{"compound": "ReRa2NaO6", "space_group": "#225", "method": "r2SCAN shifted to the HSE06 gap", "onset of direct absorption at 10 per μm [eV]": 3.89, "direct absorption at 589 nm [per μm]": 0.00, "efficiency of an ideal solar cell 0.5 μm thick by direct absorption [%]": 0.8}
{"compound": "K2NaCoN6O12", "space_group": "#202", "method": "r2SCAN+U shifted to the HSE06 gap", "onset of direct absorption at 10 per μm [eV]": 4.47, "direct absorption at 589 nm [per μm]": 0.00, "efficiency of an ideal solar cell 0.5 μm thick by direct absorption [%]": 0.0}
{"compound": "FeBa2SbO6", "space_group": "#225", "method": "r2SCAN+U shifted to the HSE06 gap", "onset of direct absorption at 10 per μm [eV]": 3.77, "direct absorption at 589 nm [per μm]": 0.00, "efficiency of an ideal solar cell 0.5 μm thick by direct absorption [%]": 1.0}
{"compound": "MnTl2F6", "space_group": "#225", "method": "r2SCAN+U shifted to the HSE06 gap", "onset of direct absorption at 10 per μm [eV]": 4.66, "direct absorption at 589 nm [per μm]": 0.00, "efficiency of an ideal solar cell 0.5 μm thick by direct absorption [%]": 0.0}
{"compound": "Cs2CdZnCl6", "space_group": "Fm-3m", "method": "r2SCAN+rVV10 shifted to the HSE06 gap", "onset of direct absorption at 10 per μm [eV]": 5.71, "direct absorption at 589 nm [per μm]": 0.00, "efficiency of an ideal solar cell 0.5 μm thick by direct absorption [%]": 1.0}
{"compound": "elpasolite Cs2NaScBr6", "space_group": "Fm-3m", "method": "r2SCAN+rVV10 shifted to the HSE06 gap", "onset of direct absorption at 10 per μm [eV]": 4.87, "direct absorption at 589 nm [per μm]": 0.00, "efficiency of an ideal solar cell 0.5 μm thick by direct absorption [%]": 0.0}
{"compound": "Nd3Sb5O12", "space_group": "I-43m", "method": "r2SCAN shifted to the HSE06 gap", "onset of direct absorption at 10 per μm [eV]": 4.29, "direct absorption at 589 nm [per μm]": 0.00, "efficiency of an ideal solar cell 0.5 μm thick by direct absorption [%]": 0.0}
{"compound": "pyrochlore Sn2Bi2O7", "method": "r2SCAN shifted to the HSE06 gap+SOC", "onset of direct absorption at 10 per μm [eV]": 4.11, "direct absorption at 589 nm [per μm]": 0.00, "efficiency of an ideal solar cell 0.5 μm thick by direct absorption [%]": 0.4}